compound	symmetry	case	functional	remark	isotropic component of the aluminum-27 hyperfine interaction [MHz]	axial part b of the aluminum-27 hyperfine interaction (A∥ = A_iso + 2b) [MHz]
wurtzite AlN	P63mc	Mg on Al's site next to Zn on Al's site, charge 0, spin 1, about Cs symmetry, nucleus: Al with 4 N at 1.88 to 1.93 Å, 4.94 Å from the atom with the most spin	PBEsol on HSE06 geometries	the isotropic part lacks core polarization	-5.74	0.53
theta-Al2O3	C2/m, no. 12	Si(Al)–Si(Al) center, charge -1, spin 1/2, on the Al site with 4 O at a mean 1.77 Å and the Al site with 6 O at a mean 1.93 Å, about Cs symmetry, nucleus: Al with 6 O at 1.82 to 2.05 Å, 4.78 Å from the atom with the most spin	HSE06	this charge is never the stable one; the isotropic part lacks core polarization	35.1	1.77